Q: What does a collision-limit estimate on PBE0-D3(BJ) with Lindemann falloff give for the gas-phase reaction Zn(C2H5)(hfac) → Zn(C2H5) + hfac (hfac: hexafluoroacetylacetonate) (remark: not checked against measurements)?
A: The upper-limit log10 k (k in s⁻¹) at 300 °C with 100 Pa of N2 as bath gas is -17.8.